At the r2SCAN+rVV10 level, C6H7NS in No. 7 shows a me* along b of 0.87 m0 and an electron m* (∥ c) of 1.3 m0.

At the HSE06 level, ZnMnWO6 in No. 102 shows a magnitude of the largest Mn magnetic moment within atomic spheres of 2.61 μB.

At the r2SCAN level, La4Ir2S in No. 12 shows a density of states at the Fermi level with spin-orbit coupling of 0.57 per eV per atom and a cohesive energy Ec including the spin-orbit interaction of 5.55 eV atom⁻¹.

According to r2SCAN, Hf4CuSi in No. 124 has a Fermi-level density of states of 1.06 per eV per atom.

At the r2SCAN+rVV10 shifted to the HSE06 gap level, Rb3NbTe3Se in No. 160 shows a refractive index in the long-wavelength limit of 2.34, a clamped-ion dielectric permittivity ε(∞) of 5.47, a real part of the complex refractive index at 589 nm of 2.90, a static electronic birefringence of 0.107, a Δn at 589 nm of 0.331 and a photon energy at which the direct absorption coefficient reaches 1 μm⁻¹ of 1.87 eV.

At the r2SCAN level, NaAuGa3 in No. 107 shows a Vzz at the Na nucleus of 0.71 ×10²¹ V/m², an asymmetry parameter η of the Na EFG tensor of 0.00, a size of the Na NMR quadrupolar coupling CQ of 1.80 MHz and a highest zero-field quadrupole resonance frequency of the Na nuclei of 0.898 MHz.

At the r2SCAN level, perovskite CdSnO3 shows an average QTAIM charge of Cd of 1.33 e, an average QTAIM charge of Sn of 2.59 e and an average QTAIM charge of O of -1.30 e.

At the r2SCAN+rVV10 level, BaH2Cl4 in Fddd shows an atomic volume of 24.8 A^3/atom.

According to r2SCAN, PuPt2GeH in No. 63 has a net spin moment of 0.00 μB/atom.

According to r2SCAN+U, Mn3Fe2V(PO4)6 in P1 has a second-order elastic constant C24 of 0.1 GPa, a second-order elastic constant C25 of 13.7 GPa, a second-order elastic constant C26 of 0.3 GPa, a second-order elastic constant C34 of 0.9 GPa, a second-order elastic constant C35 of 16.3 GPa and a second-order elastic constant C36 of -0.7 GPa.

At the r2SCAN level, K2U3O8(TeO3)2 in No. 2 shows a shortest U–O distance of 1.81 Å, a shortest Te–O distance of 1.87 Å and a shortest K–O distance of 2.78 Å.

At the r2SCAN level, ordered Ba0.5Sr0.5PtGa2 in No. 38 shows a density of states at the Fermi level with spin-orbit coupling of 0.45 per eV per atom.